According to r2SCAN+rVV10, RuWO5 in #2 has a volume of 11.3 A^3/atom. According to DFT (r2SCAN), Ba3Sn4Ge2 in #62 has a volume of 35.4 A^3/atom. At the DFT (r2SCAN) level, Nb10V7Ge3 in #12 shows a total magnetic moment per atom of 0.00 μB/atom. According to DFT (r2SCAN), BaSrPb2Cd4O8 in #139 has a total magnetic moment per atom of 0.00 μB/atom. According to DFT (r2SCAN), AlF (aluminum monofluoride) in #107 has a volume of 15.9 A^3/atom. According to DFT (r2SCAN), Pd3B2 in #31 has a calculated energy band gap of 0.00 eV. Experiment gives SiAs (C2/m) a density of 3.76 g/cm³. At the DFT (r2SCAN) level, SiAs (silicon arsenide) in #227 shows a calculated density of 2.18 g/cm^3, an energy relative to competing phases of 243 meV atom⁻¹ and a cohesive energy per atom of 3.64 eV atom⁻¹. At the DFT (r2SCAN) level, Sc4MgSi2 in #63 shows a calculated density of 2.90 g/cm^3, an energy relative to competing phases of 68 meV atom⁻¹, a cohesive energy per atom of 4.44 eV atom⁻¹ and a D(EF) of 0.67 per eV per atom. According to r2SCAN+rVV10, CuAlSn2P4 in #82 has a volume of 21.8 A^3/atom. According to DFT (r2SCAN), the (001) surface plane of MnCoB in #62 has a WF of 4.32 eV. At the DFT (r2SCAN) level, SrLa3Mn3AlSi4B12 in #1 shows a calculated density of 4.74 g/cm^3, an energy relative to competing phases of 32 meV atom⁻¹, a cohesive energy per atom of 5.55 eV atom⁻¹ and a D(EF) of 0.28 per eV per atom. According to DFT (r2SCAN), Ga2HfTaN5 in #186 has a total magnetic moment per atom of 0.00 μB/atom. According to r2SCAN+U, CoInO3 in #161 (non-spin-polarized) has a volume of 10.2 A^3/atom. According to DFT (r2SCAN), Ca5GeP2 in #5 has a total magnetic moment per atom of 0.00 μB/atom. At the the learned potential PET-MAD, at its own relaxed structure and not DFT's level, ZrAs2Se5 in #2 shows a MLIP-relaxed volume of 27.79 A^3/atom, a ML-potential energy of formation for structures optimised with the same potential of -0.671 eV atom⁻¹ and an energy relative to competing phases from a machine-learning potential at its own optimized geometries of 11 meV atom⁻¹. According to DFT (r2SCAN), Hf3Tc4Zn in #123 has a calculated density of 12.46 g/cm^3, a cohesive energy per atom of 6.02 eV atom⁻¹ and a D(EF) of 0.627 per eV per atom. At the r2SCAN+rVV10 level, Cu3AlAs2 in #157 shows a volume of 16.5 A^3/atom. At the DFT (r2SCAN) level, Sr4Ni2O7 in #12 shows a bulk modulus of 116 GPa. At the DFT (r2SCAN) level, BaYGaTe4 in #62 shows a formation enthalpy of -1.34 eV atom⁻¹. At the DFT (r2SCAN) level, Hf2Zn in #139 shows a bulk modulus of 118 GPa. At the DFT (r2SCAN) level, SrCa3Mn4O12 in #26 shows a site magnetic moment (max.) of 2.40 Bohr magnetons, a μ0M of 0.00 T and a lowest energy among non-FM spin configurations, referenced to FM of -50 meV per magnetic atom. According to DFT (r2SCAN), Nb3C3Sb in #8 has a total magnetic moment per atom of 0.00 μB/atom. According to r2SCAN+rVV10, KNa3Cr4Te8 in #166 has a volume of 26.3 A^3/atom. According to DFT (r2SCAN), MnCoGe2 in #4 has a site magnetic moment (max.) of 2.74 Bohr magnetons, a μ0M of 0.00 T, an absolute DOS spin polarization at EF of 0.00 % and a lowest energy among non-FM spin configurations, referenced to FM of -17 meV per magnetic atom.